| Compound | Case | Theory | Remark | Result |
|---|---|---|---|---|
| polar orthorhombic (Pca21) Hf0.5Zr0.5O2 with Al on 12.5% of the cation sites and F on 6.25% of the anion sites | stress-free, one quasi-random Hf14Zr14Al4O60F4 cell, uniform polarization reversal through the tetragonal structure | GGA-PBEsol | not checked against measurements; a more distorted form of the stress-free polar phase is lower; the tetragonal structure is distorted | polarisation switching barrier 48.8 meV per formula unit; energy difference between the reversed and initial states at fixed dopant positions 31.5 meV per formula unit; P_sp (half the switching charge along c) 37.7 μC/cm2 |
| polar orthorhombic (Pca21) ZrO2 with Ti on 25% of the cation sites | σ = 0, Zr24Ti8O64 SQS (one configuration), homogeneous P reversal through Pbcm, O anions traversing the metal planes | GGA-PBEsol | not checked against measurements | polarisation switching barrier 91.7 meV per formula unit; energy difference between the reversed and initial states at fixed dopant positions -2.2 meV per formula unit; P_sp (half the switching charge along c) 71.4 μC/cm2 |
| wurtzite Al0.75Sc0.25N with 16.7% Ga on the cation sublattice | (0001) film with ε_xx = ε_yy = -3% in the film plane, one Al28Sc12Ga8N48 SQS supercell, all dipoles reversed together via the layered hexagonal structure | r²SCAN+rVV10 | not checked against measurements | polarisation switching barrier 572.1 meV per formula unit; energy difference between the reversed and initial states at fixed dopant positions 4.7 meV per formula unit |
| polar orthorhombic (Pca21) ZrO2 | (111) film at 0% biaxial strain, uniform polarization reversal with oxygen crossing the cation planes, through Pbcm | LDA | not checked against measurements | polarisation switching barrier 137.2 meV per formula unit; P_sp (half the switching charge along c) 66.1 μC/cm2 |
| In,Ta-codoped polar orthorhombic ZrO2 (Pca2₁) with 3.12% In and 3.12% Ta on the cation sites | unstressed, a single quasi-random Zr30InTaO64 supercell, uniform P reversal in which polar and spacer layers trade places | HSE06 on r²SCAN+rVV10 geometries | not checked against measurements; the band's highest image may be no saddle; may be too low, as this method's own top may lie elsewhere; another path to the same state is lower | polarisation switching barrier 28.1 meV per formula unit |
| Y,Ta-codoped polar orthorhombic ZrO2 (Pca2₁) with 6.25% Y and 6.25% Ta on the cation sites | -2% biaxially strained (001) film, disorder represented by a single Zr28Y2Ta2O64 SQS, concerted polarization flip, polar and spacer layers exchanging roles | HSE06 on r²SCAN+rVV10 geometries | not checked against measurements | polarisation switching barrier 36.7 meV per formula unit |
| polar orthorhombic (Pca21) Hf0.5Zr0.5O2 with Mg on 3.12% of the cation sites and compensating vacancies on 1.56% of the O sites | (001) film at -3% biaxial strain, one quasi-random Zr16Hf15MgO63 cell, uniform polarization reversal through the tetragonal structure | HSE06 on r²SCAN+rVV10 geometries | not checked against measurements | polarisation switching barrier 48.4 meV per formula unit |
| wurtzite Al0.67Sc0.33N with 16.7% La on the cation sublattice | (0001) film with ε_xx = ε_yy = 0% in the film plane, one Al24Sc16La8N48 SQS supercell, all dipoles reversed together via the layered hexagonal structure | r²SCAN+rVV10 | not checked against measurements | polarisation switching barrier 254.2 meV per formula unit; energy difference between the reversed and initial states at fixed dopant positions 3.1 meV per formula unit; P_sp (half the switching charge along c) 95.4 μC/cm2 |
| ZrO2:Sc (Pca2₁, 6.25% cation-site substitution, 1.56% of O sites vacant for charge balance) | 0% biaxially strained (111) film, disorder represented by a single Zr30Sc2O63 SQS, concerted polarization flip, polar and spacer layers exchanging roles | GGA-PBEsol | not checked against measurements | polarisation switching barrier 35.5 meV per formula unit; energy difference between the reversed and initial states at fixed dopant positions 13.4 meV per formula unit; P_sp (half the switching charge along c) 50.1 μC/cm2 |
| Pca2_1 ZrO2:(Al,Ga) with 6.25% Al and 6.25% Ga on the cation sublattice and 3.12% charge-compensating V_O on the O sublattice | σ = 0, Zr28Al2Ga2O62 SQS (one configuration), homogeneous P reversal through Pbcm, O anions traversing the metal planes | r²SCAN | not checked against measurements; the polar phase is strongly distorted; includes an atom's hop to another site | polarisation switching barrier 147.9 meV per formula unit; energy difference between the reversed and initial states at fixed dopant positions 23.8 meV per formula unit; P_sp (half the switching charge along c) 79.7 μC/cm2 |
| Hf0.5Zr0.5O2:Yb (Pca2₁, 6.25% cation-site substitution, 1.56% of O sites vacant for charge balance) | zero stress, single Hf15Zr15Yb2O63 SQS, homogeneous polarization switching via the tetragonal phase | HSE06 on r²SCAN+rVV10 geometries | not checked against measurements | polarisation switching barrier 44.0 meV per formula unit |
| polar orthorhombic (Pca21) HfO2 with Zr on 75% of the cation sites | unstressed, a single quasi-random Zr24Hf8O64 supercell, uniform P reversal in which polar and spacer layers trade places | GGA-PBEsol | not checked against measurements; another path to the same state is lower | polarisation switching barrier 102.4 meV per formula unit |
| Lu,Ta-codoped polar orthorhombic ZrO2 (Pca2₁) with 6.25% Lu and 6.25% Ta on the cation sites | zero stress, single Zr28Lu2Ta2O64 SQS, homogeneous polarization switching via the tetragonal phase | r²SCAN | not checked against measurements; probably an upper bound | polarisation switching barrier 40.9 meV per formula unit |
| Zn/V co-substituted wurtzite AlN with cation-site fractions of 25% Zn and 12.5% V | stress-free, one Al30Zn12V6N48 SQS, most favourable unconstrained ferroelectric reversal path identified in a cell of 48 f.u. | r²SCAN | not checked against measurements | polarisation switching barrier 65.7 meV per formula unit |
| hexagonal wurtzite AlN containing lanthanum on 25% of cation sites, arranged as whole columns along [0001] | unstressed, Al36La12N48 simulation cell, polarization switching of 48 f.u. along the lowest unconstrained path identified | GGA-PBEsol | not checked against measurements | polarisation switching barrier 64.4 meV per formula unit |
| polar orthorhombic (Pca21) Hf0.5Zr0.5O2 with Ce on 6.25% of the cation sites | film orientation (111), biaxial strain 0%, one Hf15Zr15Ce2O64 SQS, switching path: uniform, via Pbcm, oxygen through the cation planes | r²SCAN | not checked against measurements | polarisation switching barrier 161.4 meV per formula unit; energy difference between the reversed and initial states at fixed dopant positions 0.0 meV per formula unit; P_sp (half the switching charge along c) 70.0 μC/cm2 |
| Pca2_1 Hf0.5Zr0.5O2:(Gd,Ce) with 6.25% Gd and 3.12% Ce on the cation sublattice and 1.56% charge-compensating V_O on the O sublattice | unstressed, a single quasi-random Zr15Hf14Gd2CeO63 supercell, uniform P reversal in which polar and spacer layers trade places | GGA-PBEsol | not checked against measurements | polarisation switching barrier 42.3 meV per formula unit; energy difference between the reversed and initial states at fixed dopant positions 21.9 meV per formula unit; P_sp (half the switching charge along c) 46.1 μC/cm2 |
| Sc,Ta-codoped polar orthorhombic ZrO2 (Pca2₁) with 12.5% Sc and 12.5% Ta on the cation sites | stress-free, one Zr24Sc4Ta4O64 SQS, most favourable unconstrained ferroelectric reversal path identified in a cell of 32 f.u. | HSE06 on r²SCAN+rVV10 geometries | not checked against measurements; the saddle is unconfirmed | polarisation switching barrier 45.4 meV per formula unit |
| wurtzite ZnO with 8.33% Sr on the cation sublattice | stress-free, one Zn44Sr4O48 SQS, most favourable unconstrained ferroelectric reversal path identified in a cell of 48 f.u. | GGA-PBEsol | not checked against measurements | polarisation switching barrier 47.8 meV per formula unit |
| Sc,Nb-codoped polar orthorhombic HfO2 (Pca2₁) with 12.5% Sc and 12.5% Nb on the cation sites | unstressed, a single quasi-random Hf24Sc4Nb4O64 supercell, uniform P reversal in which polar and spacer layers trade places | GGA-PBEsol | not checked against measurements | polarisation switching barrier 73.2 meV per formula unit; energy difference between the reversed and initial states at fixed dopant positions 2.8 meV per formula unit; P_sp (half the switching charge along c) 55.3 μC/cm2 |
| wurtzite AlN doped with B (16.7% of all cation sites), with the dopants restricted to alternating c-planes | Al40B8N48 cell at zero stress, uniform ferroelectric switching through the h-BN-like structure | r²SCAN | not checked against measurements | polarisation switching barrier 320.3 meV per formula unit; energy difference between the reversed and initial states at fixed dopant positions -0.1 meV per formula unit |
| Ca/Si co-substituted wurtzite Al0.67Sc0.33N with cation-site fractions of 4.17% Ca and 4.17% Si | 0 GPa, one Al28Sc16Si2Ca2N48 quasirandom supercell, spatially uniform +P to −P switching through P6_3/mmc | LDA | not checked against measurements | polarisation switching barrier 59.1 meV per formula unit; energy difference between the reversed and initial states at fixed dopant positions 8.6 meV per formula unit; P_sp (half the switching charge along c) 109.8 μC/cm2 |
| Sc,Nb-codoped polar orthorhombic ZrO2 (Pca2₁) with 12.5% Sc and 12.5% Nb on the cation sites | σ = 0, Zr24Sc4Nb4O64 SQS (one configuration), homogeneous P reversal through Pbcm, O anions traversing the metal planes | r²SCAN | not checked against measurements | polarisation switching barrier 130.4 meV per formula unit; energy difference between the reversed and initial states at fixed dopant positions 1.4 meV per formula unit; P_sp (half the switching charge along c) 68.7 μC/cm2 |
| wurtzite AlN with 16.7% In on the cation sublattice | (0001) film, 0% biaxial strain, one Al40In8N48 SQS, lowest-barrier unconstrained switching path found, 48 f.u. | HSE06 on r²SCAN+rVV10 geometries | not checked against measurements | polarisation switching barrier 98.9 meV per formula unit |
| wurtzite Al0.75Sc0.25N with 16.7% Ga on the cation sublattice | 0 GPa, one Al28Sc12Ga8N48 quasirandom supercell, spatially uniform +P to −P switching through P6_3/mmc | r²SCAN | not checked against measurements | polarisation switching barrier 177.1 meV per formula unit; energy difference between the reversed and initial states at fixed dopant positions 4.7 meV per formula unit |
| polar orthorhombic (Pca21) ZrO2 with Sr on 3.12% of the cation sites and compensating vacancies on 1.56% of the O sites | (001) film at +1% biaxial strain, one quasi-random Zr31SrO63 cell, lowest unconstrained path found for polarization reversal in 32 formula units | r²SCAN | not checked against measurements | polarisation switching barrier 23.8 meV per formula unit |
| wurtzite Al0.83Sc0.17N with 12.5% Lu on the cation sublattice | stress-free, one Al34Sc8Lu6N48 SQS, most favourable unconstrained ferroelectric reversal path identified in a cell of 48 f.u. | r²SCAN | not checked against measurements | polarisation switching barrier 54.9 meV per formula unit |
| wurtzite Al0.67Sc0.33N with 16.7% Ga on the cation sublattice | (0001) film, +2% biaxial strain, one Al24Sc16Ga8N48 SQS, lowest-barrier unconstrained switching path found, 48 f.u. | LDA | not checked against measurements | polarisation switching barrier 58.5 meV per formula unit |
| In,Nb-codoped polar orthorhombic ZrO2 (Pca2₁) with 6.25% In and 6.25% Nb on the cation sites | stress-free, one Zr28In2Nb2O64 SQS, most favourable unconstrained ferroelectric reversal path identified in a cell of 32 f.u. | r²SCAN+rVV10 | not checked against measurements; its saddle is one of uniform reversal | polarisation switching barrier 36.1 meV per formula unit |
| polar orthorhombic (Pca21) ZrO2 with Ti on 12.5% of the cation sites | σ = 0, Zr28Ti4O64 SQS (one configuration), homogeneous P reversal through Pbcm, O anions traversing the metal planes | r²SCAN+rVV10 | not checked against measurements | polarisation switching barrier 101.6 meV per formula unit; energy difference between the reversed and initial states at fixed dopant positions 0.0 meV per formula unit; P_sp (half the switching charge along c) 70.5 μC/cm2 |
| polar orthorhombic (Pca21) HfO2 with Si on 6.25% of the cation sites, with the dopants filling adjacent cation planes in turn, normal to the polar phase's c axis | stress-free, Hf30Si2O64 cell, uniform polarization reversal with the polar and spacer layers swapping roles | GGA-PBEsol | not checked against measurements; another path to the same state is lower | polarisation switching barrier 59.5 meV per formula unit |
| Y,Ta-codoped polar orthorhombic ZrO2 (Pca2₁) with 3.12% Y and 3.12% Ta on the cation sites | zero stress, single Zr30YTaO64 SQS, homogeneous polarization switching via the tetragonal phase | LDA | not checked against measurements | polarisation switching barrier 36.3 meV per formula unit; energy difference between the reversed and initial states at fixed dopant positions -1.7 meV per formula unit; P_sp (half the switching charge along c) 56.1 μC/cm2 |